DFT results

Task: estimate the PET-OMat-S (machine-learned potential) result for tetragonal NbRu3Si2 in P4/mmm.
Answer: average volume per atom 13.7 Å3/atom

Task: estimate the r2SCAN result for trigonal Rh2CuAl3 in P-3m1.
Answer: average volume per atom 13.2 Å3/atom

Q: What does PBEsol give for monoclinic ordered ZrSi0.75Ge0.25 in Pm?
A: The average volume per atom is 17.5 Å3/atom.

Q: What does PET-MAD-S 1.6 (machine-learned potential) give for Cs4AgAuPAs in Cm?
A: The average volume per atom is 35.8 Å3/atom.

Q: What does PBEsol give for tetragonal TiW2Ir in P42/mmc?
A: The average volume per atom is 15.2 Å3/atom.

Q: What does SOGGA give for tetragonal TiAuZn in P4mm?
A: The average volume per atom is 15.4 Å3/atom.

Task: estimate the PBEsol result for rhombohedral ordered Rb2Se0.5Te0.5 in R-3m (-3.6% equibiaxial strain in (11-20)).
Answer: average volume per atom 44.1 Å3/atom

Q: What does r2SCAN+D3(BJ)+SOC give for orthorhombic ScPt2In in Cmcm?
A: The average volume per atom is 17.1 Å3/atom.